Computed values

Crystal  Space group  Functional  D(E) averaged from about 0.2 eV below to about 0.2 eV above EF [states/eV per atom]
Ti3VSi4  Pmmm  LDA+SOC  0.651